When antipolar orthorhombic (Pbca) Hf0.5Zr0.5O2 with Al on 6.25% of the cation sites, compensating vacancies on 1.56% of the O sites and uncompensated vacancies on 1.56% of the O sites (stress-free, one quasi-random Hf15Zr15Al2O62 cell) is calculated with r2SCAN+rVV10 (remark: not checked against measurements), the calculated band gap Eg (counting any defect levels) is 1.66 eV.